First-principles data

Within r2SCAN, Sc₃N₂S [P-3m1, trigonal] is found to have a D(EF) of 0.20 per eV per atom.